- In₄RhIr₃ (space group I4/mmm), (100) slab, film 11.4 angstroms in thickness: r²SCAN+SOC density of electronic states g(E) within roughly 0.2 eV on either side of the Fermi level 0.410 states/eV per atom
- Al₄RhLa₂Ge₂ (space group I4/mmm), (100) slab, film 8.5 angstroms in thickness: r²SCAN+SOC density of electronic states g(E) within roughly 0.2 eV on either side of the Fermi level 0.478 states/eV per atom
- ordered ZrS₀.₅Se₀.₅Te (space group Pm), sheet, 3 monolayers: r²SCAN+D3(BJ) density of electronic states g(E) within roughly 0.2 eV on either side of the Fermi level 0.112 states/eV per atom
- Ag₃Co₄Ir (space group P3m1), (11-20) slab, film 5.3 angstroms in thickness: DFT-HSE06 density of electronic states g(E) within roughly 0.2 eV on either side of the Fermi level 0.273 states/eV per atom, electron spin polarization in an energy window around E_F -6.91 %, largest local spin magnetic moment μ_spin 2.258 Bohr magnetons